Calculated properties

Calculations on AlO (Immm) with DFT-HSE06 yield a calculated minimum vertical band gap of 3.175 eV.

With rigid-ion Morse (force field), we obtain for BaAl2O4 (P6322) a lowest optical phonon frequency at Γ (imaginary shown as negative) of 52.97 cm⁻¹.

Calculations on Sc2GeS (R-3m, No. 166) with TPSS yield an electronic DOS in a window of about ±0.2 eV centered on the Fermi energy of 0.284 states/eV per atom and an average Fermi velocity of 4.595 10⁵ m/s.

With HISS+SOC, we obtain for K3Mg2BiO6 (C2/m, No. 12) a V/N of 13.4 A^3/atom.

With DFT-PBEsol, we obtain for MgSnN2 (I-42d) (remark: doubtful: two programs disagree under PBEsol) a hole effective mass (harmonic mean over directions) of 0.346 m₀.

With DFT (LDA), we obtain for K2AgIrCl6 (P-3m1, No. 164) (uniaxial strain ε = +1% along [1-100]) a strain energy of 0.172 meV per atom and an axial stress under uniaxial loading (tensile positive) of 0.289 GPa.

Calculations on ordered Ga0.8In0.2Sb (Imm2, No. 44) with PET-OMAD-S (machine-learned potential) yield a Debye temperature from elastic constants of 223.2 K.

Calculations on ordered Si1.5Ge0.5N2O (P1, No. 1) with DFT-PBEsol yield a V/N of 12.4 A^3/atom.

With PET-OMat-S+D3(BJ) (machine-learned potential), we obtain for CuPt-ordered In0.5Ga0.5P (R3m, No. 160) a V/N of 22.9 A^3/atom.

Calculations on CaZn3Se4 (Pm, No. 6) with GW (G0W0 from HSE06) yield a calculated minimum vertical band gap of 2.910 eV.

With DFT-PBEsol, we obtain for ZnAlBO4 (I-4, No. 82) (+1.6% isotropic strain within the (001) plane) a static dielectric constant ε0 of 7.3.

With r2SCAN+SOC, we obtain for V5Pt (C2/m, No. 12) a calculated bandgap energy of 0.00 eV.

Calculations on pyrochlore-type scandium pyrosilicate (-1% isotropic strain within the (111) plane) with DFT (LDA) yield a calculated minimum vertical band gap of 3.800 eV.

With DFT-r2SCAN, we obtain for Hf4GaPC2 (P-6m2, No. 187) a calculated bandgap energy of 0.00 eV.

With DFT-r2SCAN, we obtain for ordered AgGa0.5Al0.5O2 (Pmma, No. 51) (remark: without LO-TO splitting) a highest-frequency Γ mode without LO–TO splitting of 732 cm⁻¹.

Calculations on ZnZrF6 (zinc fluorozirconate) (R-3, No. 148) (uniaxial strain ε = +0.8% along [0001]) with DFT-r2SCAN yield a V/N of 16.3 A^3/atom.